Computed values

Calculations on N replacing O (N_O) in Ra2YOsO6 (radium yttrium osmium oxide) in No. 225 (site fraction 1/18) with r²SCAN+D3(BJ) (remark: not the ground state) yield a ΔE_sub of 3.79 eV.
With r²SCAN+SOC, we obtain for the (0001) surface plane of intermetallic MgAg3 in No. 194 (7.1-Å-thick slab) (remark: doubtful: it includes the strain energy of another functional's geometry) a surface energy of 0.92 J m-2.
With WC, we obtain for the (110) surface plane of Zn2OS in No. 122 (5.2-Å-thick slab) (remark: doubtful: it includes the strain energy of another functional's geometry) a surface energy of 0.83 J m-2.
Calculations on the (110) surface plane of intermetallic Rh5NiAl4 in No. 123 (6.3-Å-thick slab) with DFT-r2SCAN yield a magnetic moment per atom of 0.22 μB/atom.